Calculated properties

* Ba3Al3SiGe2 in R32, No. 155, zinc-on-silicon substitution, 1 in 4: PBE unit-cell parameter a 7.591 angstrom, c 15.50 angstrom, mean distance between the dopant and its 3 nearest neighbours 2.506 angstrom, per-atom volume change ΔV/V0 0.874 %